| formula | case | functional | remark | electron affinity [eV] |
|---|---|---|---|---|
| BiSbSTe2 | sheet, two layers, parallel, Te over Sb | PBE+D3(BJ) | doubtful | 5.41 |